DFT results

monoclinic Li5NiO8Si2 (space group #5) by r2SCAN+U => formation energy per atom -2.42 eV atom⁻¹
monoclinic Br8Fe2Y (space group #8) by r2SCAN+U+rVV10 => formation energy per atom -1.15 eV atom⁻¹
rhombohedral Ce5N8Sm3 (space group #166) by DFT (r2SCAN) => formation energy per atom -1.72 eV atom⁻¹
hexagonal K2O3Pt (space group #193) by DFT (r2SCAN) => formation energy per atom -1.23 eV atom⁻¹
hexagonal LuO19Ta7 (space group #188) by DFT (r2SCAN) => formation energy per atom -3.18 eV atom⁻¹
tetragonal Cu4Si3Y2Zn (space group #115) by DFT (r2SCAN) => formation energy per atom -0.56 eV atom⁻¹
monoclinic LaRbSe4Ti (space group #11) by r2SCAN+rVV10 => formation energy per atom -1.74 eV atom⁻¹
hexagonal Gd5Rh3 (space group #193) by DFT (r2SCAN) => formation energy per atom -0.64 eV atom⁻¹
hexagonal NiSc10Zn3 (space group #194) by DFT (r2SCAN) => formation energy per atom -0.28 eV atom⁻¹
Cs2MnSe2 (space group Ibam) by r2SCAN+rVV10 => formation energy per atom -1.32 eV atom⁻¹
cubic CrFe4Pt (space group #216) by DFT (r2SCAN) => formation energy per atom -0.08 eV atom⁻¹
monoclinic CoFeSe4 (space group #10) by r2SCAN+rVV10 => formation energy per atom -0.28 eV atom⁻¹
orthorhombic Al3Ta5 (space group #65) by DFT (r2SCAN) => formation energy per atom -0.24 eV atom⁻¹
orthorhombic Ag2Ga3La3 (space group #63) by DFT (r2SCAN) => formation energy per atom -0.56 eV atom⁻¹
C10H10O2S2 (space group C2/c) by r2SCAN+rVV10 => formation energy per atom -0.11 eV atom⁻¹
orthorhombic LaZr (space group #57) by DFT (r2SCAN) => formation energy per atom 0.11 eV atom⁻¹